Computed values

In3AgAs2Se2 (P-4m2) was studied in HSE06, where its theoretical maximum bandgap in the neighbourhood of the Fermi energy equals 0.487 eV and its theoretical highest occupied to lowest unoccupied eigenvalue gap equals 0.487 eV.

Within mBEEF, the (001) facet of V2NiO6 (C2/c) (slab thickness = 10.6 Å) is found to have a conduction band minimum below the vacuum level of 6.54 eV.